Relaxed structures from a DFT study of the reaction O-H* + O-TiI3* → (O)2TiI2* + HI (later ligand exchange; following O-H* + TiI4 → O-TiI3* + HI; the grafted Ti is bonded to one O and one OH of the surface) on amorphous SiO2 with 4.1 OH per nm²

They can include metastable forms and reference structures, such as a clean host or a free molecule. Learned potentials proposed many of the starting structures, and made any amorphous part.

A slab (H11I3O60Si29Ti), relaxed in r2SCAN+rVV10 with the first 34 atoms held:
104
Lattice="12.0481 0 0 -0.1842 12.0409 0 0 0 25" pbc="T T F"
H 6.495 8.504 6
H 1.397 2.37 6.221
H 5.891 4.253 6.189
H 11.44 11.547 6.235
O 0.269 11.591 6.618
O 0.771 2.226 6.933
O 8.161 3.645 7.092
H 10.633 4.226 7.212
Si 6.606 3.958 7.436
Si 6.571 8.685 7.449
Si 0.771 0.764 7.654
O 7.192 10.182 7.744
H 2.94 4.14 7.884
Si 9.444 3.98 8.027
O 5.941 2.668 8.148
O 7.549 7.546 8.092
O 5.076 8.57 8.086
O 2.237 0.405 8.21
O 6.488 5.182 8.481
O 9.145 0.083 8.704
O 11.695 0.874 8.784
O 9.067 5.368 8.81
O 3.884 10.753 8.875
O 9.703 2.679 8.951
Si 7.654 6.183 8.968
Si 7.948 10.878 9.001
Si 3.326 0.06 9.347
Si 10.2 1.178 9.301
Si 4.285 9.267 9.312
O 8.806 9.659 9.647
O 2.968 8.441 9.835
O 6.863 11.426 10.101
O 5.329 9.28 10.562
O 2.308 11.819 10.685
Si 3.011 4.284 9.324
O 2.999 5.881 9.448
O 4.471 1.165 9.659
Si 5.36 2.516 9.666
O 4.383 3.75 9.988
O 1.806 3.549 10.124
O 7.338 6.426 10.537
Si 2.848 7.014 10.556
O 6.522 2.628 10.807
O 10.32 1.082 10.905
O 1.393 6.791 11.24
Si 9.2 9.497 11.216
O 11.737 3.243 11.533
O 10.674 10.04 11.508
Si 1.306 3.282 11.645
O 4.134 7.012 11.557
O 9.036 3.178 11.74
O 9.021 7.982 11.715
Si 7.084 11.481 11.713
Si 10.444 2.358 11.907
Si 4.96 8.384 11.906
Si 7.603 2.453 12
Si 7.686 7.097 11.959
Si 2.004 0.264 12.146
O 7.896 0.868 12.111
O 8.164 10.362 12.096
O 1.964 1.902 12.22
O 0.32 11.798 12.383
O 6.403 7.958 12.495
O 1.717 4.563 12.58
Si 1.16 6.097 12.688
O 5.824 11.261 12.704
Si 11.39 10.61 12.841
O 3.962 9.211 12.864
O 8.058 6.057 13.136
O 11.695 6.057 13.282
O 2.74 11.574 13.264
O 10.671 1.854 13.41
O 0.155 9.334 13.411
O 7.157 2.855 13.518
O 1.904 7.154 13.689
O 10.329 11.278 13.887
Si 3.339 10.229 13.964
Si 1.09 8.416 14.367
Si 5.927 11.281 14.356
Si 10.284 0.73 14.508
H 7.559 9.685 14.64
Si 8.299 6.383 14.71
O 6.183 0.776 14.845
Si 7.346 1.878 14.808
O 8.767 1.129 14.947
Si 11.42 6.235 14.899
O 2.241 9.438 14.874
O 7.228 10.548 14.927
O 4.544 10.677 14.929
I 3.976 3.708 15.119
O 9.837 6.184 15.118
O 7.875 7.913 15.071
O 0.06 7.654 15.379
O 7.365 5.381 15.574
H 7.077 7.978 15.622
O -0.01 4.995 15.743
O 11.272 0.812 15.783
H 0.921 5.023 15.978
O 7.112 2.844 16.134
H 11.361 1.656 16.231
Ti 5.939 4.778 16.439
I 4.836 7.15 16.774
H 7.163 2.394 16.988
I 6.155 4.117 18.957

A slab (H11I3O60Si29Ti), relaxed in r2SCAN+rVV10 with the first 34 atoms held:
104
Lattice="12.0481 0 0 -0.1842 12.0409 0 0 0 25" pbc="T T F"
H 6.495 8.504 6
H 1.397 2.37 6.221
H 5.891 4.253 6.189
H 11.44 11.547 6.236
O 0.269 11.59 6.618
O 0.771 2.226 6.933
O 8.161 3.645 7.092
H 10.634 4.226 7.212
Si 6.606 3.958 7.436
Si 6.571 8.685 7.449
Si 0.771 0.764 7.654
O 7.192 10.182 7.744
H 2.94 4.14 7.884
Si 9.444 3.98 8.027
O 5.941 2.668 8.148
O 7.549 7.546 8.092
O 5.076 8.57 8.086
O 2.237 0.405 8.21
O 6.488 5.182 8.481
O 9.145 0.083 8.704
O 11.695 0.874 8.784
O 9.067 5.368 8.81
O 3.884 10.753 8.875
O 9.703 2.679 8.951
Si 7.654 6.183 8.968
Si 7.948 10.878 9
Si 3.326 0.06 9.346
Si 10.2 1.178 9.301
Si 4.285 9.267 9.312
O 8.806 9.659 9.647
O 2.968 8.441 9.835
O 6.863 11.426 10.101
O 5.329 9.28 10.562
O 2.308 11.819 10.685
Si 3.008 4.292 9.332
O 2.996 5.888 9.47
O 4.472 1.164 9.661
Si 5.366 2.516 9.671
O 4.38 3.746 9.988
O 1.799 3.588 10.156
O 7.324 6.422 10.537
Si 2.848 7.023 10.578
O 6.529 2.626 10.813
O 10.347 1.089 10.903
Si 9.207 9.471 11.209
O 1.407 6.806 11.296
O 10.702 9.984 11.463
O 11.73 3.261 11.574
O 4.136 7.028 11.577
Si 1.297 3.31 11.674
O 9.005 7.96 11.72
Si 7.112 11.483 11.704
O 9.047 3.17 11.789
Si 10.452 2.343 11.933
Si 4.959 8.403 11.911
O 7.955 0.858 12.046
Si 7.608 2.433 12.016
Si 7.655 7.087 11.965
Si 2.018 0.289 12.141
O 8.195 10.363 12.097
O 1.966 1.922 12.221
O 0.337 11.799 12.363
O 6.407 8 12.491
O 1.689 4.581 12.638
O 5.871 11.295 12.723
Si 1.179 6.127 12.756
O 3.957 9.258 12.842
Si 11.44 10.571 12.774
O 7.939 6.052 13.17
O 0.273 9.322 13.303
O 2.775 11.634 13.268
O 10.718 1.796 13.422
O 11.706 6.154 13.354
O 7.132 2.76 13.528
O 1.959 7.168 13.744
O 10.352 11.187 13.825
Si 3.378 10.285 13.953
Si 1.183 8.482 14.352
Si 5.965 11.26 14.374
Si 10.299 0.637 14.474
H 8.037 10.411 14.524
Si 8.23 6.456 14.727
O 8.753 0.941 14.828
Si 11.214 6.65 14.835
O 9.7 7.163 14.781
O 6.23 0.715 14.934
Si 7.383 1.841 14.873
O 2.289 9.516 14.883
O 7.147 10.25 14.862
O 4.587 10.66 14.935
H 7.041 8.345 15.145
O 7.115 7.404 15.371
O 0.124 7.839 15.402
O 8.321 5.085 15.605
O 11.238 0.63 15.782
O 11.318 5.389 15.875
I 1.935 3.051 16.023
H 7.484 3.682 16.066
H 9.134 4.973 16.112
O 7.281 2.737 16.191
H 11.098 1.291 16.469
Ti 0.165 4.498 17.131
I 10.441 3.099 18.371
I 1.26 6.167 18.698

A slab (H11I3O60Si29Ti), relaxed in r2SCAN+rVV10 with the first 34 atoms held:
104
Lattice="12.0481 0 0 -0.1842 12.0409 0 0 0 25" pbc="T T F"
H 6.495 8.504 6
H 1.397 2.37 6.221
H 5.891 4.253 6.189
H 11.44 11.547 6.235
O 0.269 11.591 6.618
O 0.771 2.226 6.933
O 8.161 3.645 7.092
H 10.633 4.226 7.212
Si 6.606 3.958 7.436
Si 6.571 8.685 7.449
Si 0.771 0.764 7.654
O 7.192 10.182 7.744
H 2.94 4.14 7.884
Si 9.444 3.98 8.027
O 5.941 2.668 8.148
O 7.549 7.546 8.092
O 5.076 8.57 8.086
O 2.237 0.405 8.21
O 6.488 5.182 8.481
O 9.145 0.083 8.704
O 11.695 0.874 8.784
O 9.067 5.368 8.81
O 3.884 10.753 8.875
O 9.703 2.679 8.951
Si 7.654 6.183 8.968
Si 7.948 10.878 9.001
Si 3.326 0.06 9.347
Si 10.2 1.178 9.301
Si 4.285 9.267 9.312
O 8.806 9.659 9.647
O 2.968 8.441 9.835
O 6.863 11.426 10.101
O 5.329 9.28 10.562
O 2.308 11.819 10.685
Si 3.019 4.283 9.322
O 3.017 5.879 9.445
O 4.472 1.162 9.659
Si 5.362 2.513 9.664
O 4.389 3.748 9.99
O 1.814 3.539 10.113
O 7.334 6.42 10.536
Si 2.855 7.012 10.55
O 6.527 2.617 10.802
O 10.333 1.091 10.905
O 1.394 6.785 11.218
Si 9.182 9.496 11.222
O 11.745 3.257 11.523
O 10.647 10.054 11.528
Si 1.315 3.281 11.635
O 4.133 7.017 11.562
O 9.04 3.194 11.716
O 9.02 7.977 11.699
Si 7.079 11.499 11.708
Si 10.448 2.379 11.892
Si 4.973 8.378 11.912
Si 7.617 2.455 11.986
Si 7.697 7.076 11.963
Si 1.992 0.258 12.144
O 7.929 0.872 12.09
O 8.135 10.358 12.108
O 1.955 1.895 12.217
O 0.305 11.797 12.394
O 6.412 7.938 12.503
O 1.741 4.563 12.561
Si 1.168 6.091 12.667
O 5.811 11.338 12.702
O 3.997 9.218 12.884
Si 11.373 10.614 12.858
O 8.084 6.026 13.123
O 11.706 6.031 13.256
O 2.722 11.557 13.258
O 10.662 1.889 13.404
O 0.123 9.337 13.441
O 7.173 2.848 13.503
O 1.898 7.162 13.662
O 10.306 11.298 13.903
Si 3.326 10.221 13.969
Si 1.071 8.399 14.368
Si 5.882 11.324 14.353
Si 10.295 0.769 14.504
H 7.974 10.501 14.528
Si 8.398 6.411 14.681
Si 7.358 1.908 14.818
O 6.193 0.801 14.875
O 8.753 1.084 14.93
Si 11.46 6.159 14.886
O 8.318 7.994 14.94
O 2.229 9.423 14.869
O 7.085 10.377 14.882
O 4.513 10.72 14.938
H 7.503 8.514 14.97
I 4.022 3.785 15.065
O 9.888 5.984 15.12
O 0.052 7.605 15.366
O 7.348 5.553 15.572
O 0.121 4.94 15.686
O 11.285 0.869 15.772
H 1.055 5.012 15.903
H 11.462 1.735 16.146
O 7.18 2.929 16.093
Ti 5.914 4.967 16.413
I 4.759 7.272 16.712
H 7.279 2.554 16.977
I 6.195 4.266 18.912

A slab (H10I2O60Si29Ti), relaxed in r2SCAN+rVV10 with the first 34 atoms held:
102
Lattice="12.0481 0 0 -0.1842 12.0409 0 0 0 25" pbc="T T F"
H 6.495 8.504 6
H 1.397 2.37 6.221
H 5.891 4.253 6.189
H 11.44 11.547 6.236
O 0.269 11.591 6.618
O 0.771 2.226 6.933
O 8.161 3.645 7.092
H 10.633 4.226 7.212
Si 6.606 3.958 7.436
Si 6.571 8.685 7.449
Si 0.771 0.764 7.654
O 7.192 10.182 7.744
H 2.94 4.14 7.884
Si 9.444 3.98 8.027
O 5.941 2.668 8.148
O 7.549 7.546 8.092
O 5.076 8.57 8.086
O 2.237 0.405 8.21
O 6.488 5.182 8.481
O 9.145 0.083 8.704
O 11.695 0.874 8.784
O 9.067 5.368 8.81
O 3.884 10.753 8.875
O 9.703 2.679 8.951
Si 7.654 6.183 8.968
Si 7.948 10.878 9.001
Si 3.326 0.06 9.347
Si 10.2 1.178 9.301
Si 4.285 9.267 9.312
O 8.806 9.659 9.647
O 2.968 8.441 9.835
O 6.863 11.426 10.101
O 5.329 9.28 10.562
O 2.308 11.819 10.685
Si 3.026 4.287 9.323
O 3.029 5.883 9.443
O 4.47 1.163 9.658
Si 5.363 2.511 9.661
O 4.394 3.748 9.991
O 1.822 3.554 10.125
O 7.335 6.407 10.543
Si 2.855 7.012 10.551
O 6.539 2.61 10.783
O 10.351 1.1 10.904
O 1.396 6.772 11.221
Si 9.176 9.491 11.224
O 11.755 3.274 11.527
O 10.64 10.052 11.537
Si 1.324 3.29 11.646
O 4.129 7.021 11.567
O 9.05 3.2 11.708
O 9.018 7.967 11.688
Si 7.085 11.502 11.708
Si 10.459 2.39 11.888
Si 4.973 8.382 11.911
Si 7.629 2.449 11.966
Si 7.694 7.074 11.967
Si 1.992 0.262 12.142
O 7.959 0.869 12.064
O 8.123 10.346 12.107
O 1.959 1.898 12.219
O 0.305 11.8 12.389
O 6.411 7.942 12.501
O 1.753 4.564 12.586
Si 1.173 6.092 12.677
O 5.818 11.375 12.712
O 4.007 9.228 12.887
Si 11.371 10.621 12.86
O 8.067 6.053 13.163
O 11.714 6.031 13.277
O 2.723 11.564 13.258
O 10.675 1.905 13.402
O 0.13 9.35 13.446
O 7.16 2.841 13.468
O 1.902 7.175 13.66
O 10.313 11.312 13.907
Si 3.336 10.233 13.968
Si 1.081 8.414 14.368
Si 5.88 11.377 14.364
Si 10.296 0.785 14.498
Si 8.421 6.529 14.689
H 8 10.718 14.699
Si 7.365 1.939 14.818
O 8.442 8.126 14.831
H 7.662 8.701 14.837
O 6.174 0.854 14.889
O 8.743 1.078 14.892
Si 11.463 6.182 14.903
O 2.245 9.428 14.872
O 7.097 10.445 14.901
O 4.522 10.736 14.936
O 9.887 6.029 15.137
I 4.078 4.453 15.377
O 0.071 7.622 15.377
O 0.109 4.964 15.719
O 7.336 5.822 15.679
O 11.267 0.887 15.78
H 1.009 5.081 16.034
O 7.241 2.96 16.067
H 11.408 1.75 16.178
Ti 6.431 4.512 16.445
I 6.324 4.872 18.979

A slab (H10I2O60Si29Ti), relaxed in r2SCAN+rVV10 with the first 34 atoms held:
102
Lattice="12.0481 0 0 -0.1842 12.0409 0 0 0 25" pbc="T T F"
H 6.495 8.504 6
H 1.397 2.37 6.221
H 5.891 4.253 6.189
H 11.44 11.547 6.236
O 0.269 11.59 6.618
O 0.771 2.226 6.933
O 8.161 3.645 7.092
H 10.634 4.226 7.212
Si 6.606 3.958 7.436
Si 6.571 8.685 7.449
Si 0.771 0.764 7.654
O 7.192 10.182 7.744
H 2.94 4.14 7.884
Si 9.444 3.98 8.027
O 5.941 2.668 8.148
O 7.549 7.546 8.092
O 5.076 8.57 8.086
O 2.237 0.405 8.21
O 6.488 5.182 8.481
O 9.145 0.083 8.704
O 11.695 0.874 8.784
O 9.067 5.368 8.81
O 3.884 10.753 8.875
O 9.703 2.679 8.951
Si 7.654 6.183 8.968
Si 7.948 10.878 9
Si 3.326 0.06 9.346
Si 10.2 1.178 9.301
Si 4.285 9.267 9.312
O 8.806 9.659 9.647
O 2.968 8.441 9.835
O 6.863 11.426 10.101
O 5.329 9.28 10.562
O 2.308 11.819 10.685
Si 3.026 4.287 9.323
O 3.029 5.884 9.443
O 4.47 1.163 9.658
Si 5.363 2.511 9.662
O 4.393 3.748 9.992
O 1.821 3.556 10.125
O 7.336 6.406 10.543
Si 2.855 7.013 10.552
O 6.539 2.61 10.784
O 10.353 1.1 10.904
O 1.396 6.773 11.221
Si 9.177 9.491 11.224
O 11.755 3.275 11.529
O 10.641 10.053 11.535
Si 1.325 3.291 11.646
O 4.129 7.022 11.569
O 9.05 3.201 11.704
O 9.02 7.966 11.685
Si 7.086 11.501 11.709
Si 10.459 2.391 11.887
Si 4.974 8.382 11.912
Si 7.631 2.449 11.964
Si 7.696 7.074 11.967
Si 1.992 0.263 12.141
O 7.961 0.869 12.062
O 8.124 10.344 12.106
O 1.96 1.899 12.217
O 0.306 11.801 12.387
O 6.412 7.942 12.501
O 1.754 4.565 12.585
Si 1.174 6.092 12.678
O 5.821 11.376 12.716
O 4.008 9.229 12.887
Si 11.372 10.621 12.858
O 8.068 6.055 13.164
O 11.715 6.032 13.279
O 2.723 11.565 13.257
O 10.671 1.907 13.403
O 0.133 9.35 13.442
O 7.165 2.84 13.468
O 1.904 7.176 13.66
O 10.318 11.313 13.907
Si 3.337 10.235 13.967
Si 1.082 8.415 14.367
Si 5.88 11.38 14.368
Si 10.297 0.785 14.498
Si 8.423 6.536 14.69
Si 7.368 1.94 14.819
O 8.451 8.133 14.825
H 7.677 8.718 14.817
H 7.998 10.757 14.761
O 6.175 0.857 14.893
O 8.743 1.073 14.894
Si 11.463 6.184 14.905
O 2.246 9.429 14.871
O 7.096 10.449 14.909
O 4.522 10.738 14.936
O 9.888 6.032 15.139
I 4.094 4.445 15.32
O 0.071 7.625 15.376
O 0.11 4.968 15.722
O 7.337 5.834 15.681
O 11.267 0.888 15.781
H 1.011 5.082 16.034
O 7.25 2.967 16.064
H 11.384 1.744 16.2
Ti 6.425 4.516 16.428
I 6.263 4.871 18.962

A slab (H10I2O60Si29Ti), relaxed in r2SCAN+rVV10 with the first 34 atoms held:
102
Lattice="12.0481 0 0 -0.1842 12.0409 0 0 0 25" pbc="T T F"
H 6.495 8.504 6
H 1.397 2.37 6.221
H 5.891 4.253 6.189
H 11.44 11.547 6.235
O 0.269 11.591 6.618
O 0.771 2.226 6.933
O 8.161 3.645 7.092
H 10.633 4.226 7.212
Si 6.606 3.958 7.436
Si 6.571 8.685 7.449
Si 0.771 0.764 7.654
O 7.192 10.182 7.744
H 2.94 4.14 7.884
Si 9.444 3.98 8.027
O 5.941 2.668 8.148
O 7.549 7.546 8.092
O 5.076 8.57 8.086
O 2.237 0.405 8.21
O 6.488 5.182 8.481
O 9.145 0.083 8.704
O 11.695 0.874 8.784
O 9.067 5.368 8.81
O 3.884 10.753 8.875
O 9.703 2.679 8.951
Si 7.654 6.183 8.968
Si 7.948 10.878 9.001
Si 3.326 0.06 9.347
Si 10.2 1.178 9.301
Si 4.285 9.267 9.312
O 8.806 9.659 9.647
O 2.968 8.441 9.835
O 6.863 11.426 10.101
O 5.329 9.28 10.562
O 2.308 11.819 10.685
Si 3.026 4.287 9.323
O 3.029 5.884 9.443
O 4.47 1.163 9.658
Si 5.363 2.511 9.661
O 4.394 3.748 9.991
O 1.822 3.555 10.125
O 7.334 6.407 10.543
Si 2.855 7.012 10.552
O 6.539 2.61 10.783
O 10.351 1.1 10.904
O 1.396 6.772 11.221
Si 9.177 9.491 11.224
O 11.755 3.275 11.527
O 10.641 10.051 11.536
Si 1.325 3.291 11.646
O 4.129 7.022 11.568
O 9.05 3.2 11.705
O 9.019 7.966 11.685
Si 7.086 11.501 11.709
Si 10.459 2.39 11.887
Si 4.973 8.382 11.912
Si 7.63 2.449 11.964
Si 7.695 7.074 11.967
Si 1.992 0.263 12.142
O 7.96 0.869 12.063
O 8.124 10.345 12.106
O 1.959 1.899 12.218
O 0.305 11.8 12.387
O 6.411 7.943 12.501
O 1.754 4.564 12.586
Si 1.174 6.091 12.678
O 5.821 11.376 12.715
O 4.007 9.23 12.886
Si 11.372 10.62 12.858
O 8.066 6.054 13.164
O 11.714 6.032 13.278
O 2.723 11.565 13.257
O 10.673 1.906 13.402
O 0.132 9.35 13.443
O 7.164 2.84 13.467
O 1.903 7.176 13.66
O 10.316 11.312 13.906
Si 3.336 10.235 13.967
Si 1.082 8.415 14.368
Si 5.88 11.38 14.368
Si 10.297 0.785 14.496
Si 8.422 6.535 14.689
Si 7.368 1.94 14.818
O 8.449 8.132 14.825
H 7.674 8.716 14.82
H 7.998 10.752 14.754
O 6.175 0.857 14.892
O 8.743 1.073 14.892
Si 11.463 6.184 14.903
O 2.246 9.429 14.871
O 7.096 10.448 14.909
O 4.522 10.738 14.936
O 9.887 6.032 15.136
I 4.089 4.445 15.33
O 0.071 7.624 15.377
O 0.111 4.967 15.719
O 7.336 5.833 15.682
O 11.268 0.886 15.779
O 7.25 2.966 16.065
H 1.001 5.094 16.056
H 11.397 1.745 16.189
Ti 6.427 4.515 16.43
I 6.269 4.869 18.963
